DFT results

- PbInNpBr6 in P-31c: r²SCAN+U absolute local spin moment on Np including SOC 3.65 μ_B, spin contribution to the total magnetic moment with SOC 3.88 μB per formula unit
- Rb3KNp2Se6 in C2/m: r²SCAN+rVV10 absolute local spin moment on Np including SOC 2.82 μ_B
- FrPu2Cl7 in Cmmm: r²SCAN+U absolute local spin moment on Pu including SOC 4.55 μ_B
- Sr2AcNpN4 in P2/m: r2SCAN absolute local spin moment on Np including SOC 1.78 μ_B
- Hf2TiS4 in C2/m: r2SCAN absolute local spin moment on Ti including SOC 0.99 μ_B
- CePtSi2 in Cmcm: r2SCAN absolute local spin moment on Ce including SOC 0.84 μ_B
- FeIr in R-3m: r2SCAN absolute local spin moment on Fe including SOC 3.05 μ_B
- RuIrF6 in P312: r2SCAN absolute local spin moment on Ru including SOC 0.61 μ_B
- RhPt3In in Cmcm: r2SCAN absolute local spin moment on Rh including SOC 0.33 μ_B, absolute local spin moment on Pt including SOC 0.07 μ_B
- W3MnB3 in Cmcm: r2SCAN absolute local spin moment on Mn including SOC 1.85 μ_B, spin contribution to the total magnetic moment with SOC 1.89 μB per formula unit
- ZrTiSn in Pnma: r2SCAN absolute local spin moment on Ti including SOC 0.87 μ_B, spin contribution to the total magnetic moment with SOC 1.09 μB per formula unit
- RbTlPuSe3 in P21/m: r²SCAN+rVV10 absolute local spin moment on Pu including SOC 4.00 μ_B
- CsPuHCl6 in P1: r²SCAN+U absolute local spin moment on Pu including SOC 3.64 μ_B, spin contribution to the total magnetic moment with SOC 3.85 μB per formula unit
- OsCl6 in P-31m: r²SCAN+rVV10 absolute local spin moment on Os including SOC 1.03 μ_B, spin contribution to the total magnetic moment with SOC 1.87 μB per formula unit
- Sc3Zr3FeBi2 in P-62m: r2SCAN absolute local spin moment on Sc including SOC 0.17 μ_B, absolute local spin moment on Fe including SOC 2.47 μ_B, spin contribution to the total magnetic moment with SOC 1.19 μB per formula unit
- Na2CaUS4 in I-4m2: r2SCAN absolute local spin moment on U including SOC 1.82 μ_B
- HfTiAgAu in P4mm: r2SCAN absolute local spin moment on Ti including SOC 0.73 μ_B
- Ag2AmBr8 in C2/m: r²SCAN+rVV10 absolute local spin moment on Am including SOC 5.23 μ_B
- Ba2Ag2US5 in C2/m: r²SCAN+rVV10 absolute local spin moment on U including SOC 1.81 μ_B, spin contribution to the total magnetic moment with SOC 1.89 μB per formula unit
- Gd3Ir in Pnma: r2SCAN absolute local spin moment on Gd including SOC 7.16 μ_B, spin contribution to the total magnetic moment with SOC 22.89 μB per formula unit
- CeSb in P4/mmm: r²SCAN+rVV10 absolute local spin moment on Ce including SOC 1.19 μ_B
- NpSbTe4 in C2/m: r²SCAN+rVV10 absolute local spin moment on Np including SOC 3.09 μ_B
- Ba4CePu3O12 in Im-3m: r2SCAN absolute local spin moment on Pu including SOC 3.39 μ_B
- LiScPuCl6 in P-31c: r²SCAN+U absolute local spin moment on Sc including SOC 0.19 μ_B, absolute local spin moment on Pu including SOC 5.20 μ_B, spin contribution to the total magnetic moment with SOC 5.86 μB per formula unit
- HfMn6Sn6 in P6/mmm: r2SCAN absolute local spin moment on Mn including SOC 3.55 μ_B
- Nb2Co3Ir in P63/mmc: r2SCAN absolute local spin moment on Co including SOC 1.64 μ_B
- YCrW2O8 in P2/c: r²SCAN+U absolute local spin moment on Cr including SOC 2.56 μ_B, absolute local spin moment on W including SOC 0.41 μ_B, spin contribution to the total magnetic moment with SOC 4.96 μB per formula unit
- Cs2Mn3Te4 in Ibam: r²SCAN+rVV10 absolute local spin moment on Mn including SOC 4.27 μ_B
- TaCo4Al5 in P4/mmm: r2SCAN absolute local spin moment on Co including SOC 0.60 μ_B
- brannerite-type PuTi2O6: r2SCAN absolute local spin moment on Pu including SOC 3.43 μ_B, spin contribution to the total magnetic moment with SOC 3.86 μB per formula unit
- Cs2PuSe3 in C2/c: r²SCAN+rVV10 absolute local spin moment on Pu including SOC 3.87 μ_B, spin contribution to the total magnetic moment with SOC 3.87 μB per formula unit
- NpFe in Fd-3m: r2SCAN absolute local spin moment on Np including SOC 2.77 μ_B, absolute local spin moment on Fe including SOC 2.35 μ_B, spin contribution to the total magnetic moment with SOC 0.96 μB per formula unit